DFT results

Formula, Space group, Functional, Average DOS within approximately ±0.2 eV of the Fermi level [states/eV per atom]
Lu5CSe4, I4/m, r²SCAN+SOC, 0.411